DFT results

TiN(111), with a full layer of O in the places of the next N, and H on one O in three versus amorphous SiO2 with 4.1 OH per nm², initial uptake of WF6 with no inhibitor, precursor at 10 Pa
functional: transition-state theory on rev-vdW-DF2//r2SCAN+rVV10 (no better than guessing on published processes)
remark: this method missed its lab check on sticking probabilities; first steps on ideal surfaces, not a film's selectivity; one patch of a glass that a learned potential made; the slab has a lower form; this approach missed its lab check on selectivity
log10 of the uptake rate on oxidised TiN over that on SiO$_2$ at 250 °C: 2.5
log10 of the uptake rate on oxidised TiN over that on SiO$_2$ at 400 °C: 2.3
log10 of the uptake rate on oxidised TiN over that on SiO$_2$ at 550 °C: 2.1